Computed values

O-site N dopant in a-InGaZnO4, O site, original bond lengths 1.86 Å (Ga), 1.97 Å (Zn), 2.21 Å (In) by HISS (remark: a learned potential made the glass; not checked against measurements, and a related check on crystals missed; a single hole may be bound too weakly; one site in one model) → (0/+1) thermodynamic transition level below the conduction band edge 0.94 eV, (-1/0) thermodynamic transition level below the conduction band edge 1.08 eV, (0/+1) thermodynamic transition level above the valence band edge 2.61 eV, (-1/0) thermodynamic transition level above the valence band edge 2.47 eV